Calculated properties

formula & system & theory & remark & result \\
\hline
interstitial H near the interface of HfO2 on Si(001) & 0.7 Å into the amorphous HfO2 from interface 1, the upper (001) face of Si against HfO2, bonded to 1 O at charge +1, bonded to 1 Hf + 1 Si at charge -1 & HSE & one site in one model; one charge is only metastable; its rebonding leaves an atom further out short of a bond; its depth differs with its charge; this method missed its lab check & (+1/0) charge transition level above the Si VBM 2.65 eV; thermodynamic transition level (+1/0), energy below the conduction band minimum of Si -1.52 eV; (+1/0) charge transition level above the a-HfO₂ VBM 4.84 eV; thermodynamic transition level (+1/0), energy below the conduction band minimum of amorphous HfO₂ 0.71 eV \\
O interstitial near the Si₂N₂O–Si(001) interface & 0.6 Å into the Si from interface 2, bonded to 2 Si at charge 0, bonded to 2 Si at charge -2 & HISS & one site in one model; one charge is only metastable; the defect moves or rebonds away from this site; the same calculation in HSE06 missed its lab check & (0/-1) charge transition level above the Si VBM 4.68 eV \\
interstitial O near the interface of HfSiO4 on Si(001) & 0.5 Å into the Si from interface 2, the lower (001) face of Si against HfSiO4, bonded to 3 Si at charge +2, bonded to 2 Si at charge -2 & HISS & one site in one model; a metastable level in HSE06; its rebonding leaves an atom further out short of a bond; the same calculation in HSE06 missed its lab check & (-1/-2) charge transition level above the Si VBM 1.24 eV \\
oxygen vacancy near the SiO₂/Si(111) interface & 2.2 Å into the amorphous SiO2 from interface 2, at a site bonded to 2 Si & TASK & one site in one model; one charge is only metastable; the carrier is trapped on other atoms nearby; its rebonding leaves an atom further out short of a bond; the same calculation in HSE06 missed its lab check & (+2/+1) charge transition level above the Si VBM -0.14 eV; (+1/0) charge transition level above the Si VBM -1.17 eV \\
interstitial hydrogen near the interfaces of a Hf₀.₅Zr₀.₅O₂/SiO₂ bilayer dielectric on Si(001) & 3.1 Å into the amorphous Hf0.5Zr0.5O2 from interface 2, the first interface of SiO2 with Hf0.5Zr0.5O2, bonded to 1 O at charge +1, bonded to 2 Hf + 1 Zr at charge -1 & r²SCAN & one site in one model; one charge is only metastable; the glass itself may hold the carrier; the H stays a proton, with its electrons on the stack's own atoms; the same calculation in HSE06 missed its lab check & (+1/0) charge transition level above the Si VBM 1.20 eV \\
interstitial H near the interface of Si3N4 on Si(001) & 1.5 Å into the amorphous Si3N4 from interface 2, bonded to 1 N at charge +1, bonded to 1 Si at charge -1 & HSE & one site in one model; one charge is only metastable; the H stays a proton, with its electrons on the stack's own atoms; this method missed its lab check & (+1/0) charge transition level above the Si VBM 1.99 eV; thermodynamic transition level (+1/0), energy below the conduction band minimum of Si -0.87 eV; (+1/0) charge transition level above the a-Si₃N₄ VBM 3.46 eV; thermodynamic transition level (+1/0), energy below the conduction band minimum of amorphous Si₃N₄ 0.98 eV \\
Pt on Si's site near the interface of Si4O5N2 on Si(001) & 3.4 Å into the Si from interface 1 & HSE & one site in one model; one charge is only metastable & (+2/+1) charge transition level above the Si VBM -0.26 eV; (-1/-2) charge transition level above the Si VBM 1.27 eV \\